Computed values

Compound; Symmetry; Case; Theory; Remark; Calculated energy gap [eV]
Mo1 S1 Te3 Zr1; No. 156; -; r2SCAN+rVV10; -; 0.00
B2 Ba1 O6 Zr1; No. 148; -1% (0001) biaxial strain; HSE06@PBE; -; 6.68
Ru4GeSi3; R3; -; HSE06@PBE; doubtful: the step to a band edge, which was taken from another method's bands, may not hold here; 0.28
Nb1 S3 Se2 Ta2 Te3 W1; No. 156; -3% biaxial strain parallel to (0001), zero out-of-plane strain; rVV10; -; 0.00
GaAlSb2; P3m1; -; r2SCAN meta-GGA; -; 0.77
As1 Ga1 In3 P1 Sb2; No. 25; ε_[001] = -3%, uniaxial; PBEsol0; -; 0.92
CdHg3Br8; P-42m; -2% biaxial strain in the (001) plane; PBE+D3(BJ); -; 1.52
Mo1 Si6 W2; No. 21; ε_[100] = +1.5%, uniaxial; PW91; -; 0.00